Compound	Space group	Functional	Spin-orbit-induced spin splitting in the valence band [meV]	VB spin-splitting coefficient α [eV Å]	Spin splitting ΔCB [meV]	k-linear conduction-band spin-splitting coefficient [eV Å]
TaSbO5	C2/c	r2SCAN + spin-orbit coupling	0.00	0.00	0.00	0.00